compound & system & theory & remark & lower end of the band's harmonic frequency range [cm-1] & harmonic vibrational frequency of the band's highest mode [cm-1] \\
\hline
otherwise H-terminated Si(001)-2×1 & band of the rock of GeH3 bonded to Ge (2 modes per cell) at the reacting site after the step GeH4(g) → GeH3* + H* (at the two atoms of one dimer (bare Ge and bare Ge)), 2.4 nm² supercell & r2SCAN+rVV10 & the product may have lower forms & 452 & 458 \\